1. Au9CuAg2 in Cmmm, at 8 GPa: r2SCAN+SOC theoretical energy gap 0.00 eV
2. anosovite-type Ta₃N₅, +1.5% [100] uniaxial strain: DFT-LDA theoretical energy gap 1.01 eV